First-principles data

Formula & Symmetry & Case & Functional & Remark & Formation energy [eV] \\
\hline
intermetallic Pd2Cu13 & P-1 & V_Cu× center (site 4 of 7), 30-atom cell, Cu-rich & optB88-vdW & doubtful: it includes the strain energy of another functional's geometry & 0.7 \\
ordered InTe0.5Se0.5 & R-3m & V_In× center, 28-atom cell, from the pure elements & PBEsol & - & 0.1 \\
Pb5SSe3Te & Cm & V_Se× center (site 1 of 3), 30-atom cell, from the pure elements & PBEsol & - & 2.2 \\
CaCu2In & Pmma & neutral Ca vacancy, 32-atom cell, from the pure elements & MACE-MPA-0 (machine-learned potential) & - & 2.0 \\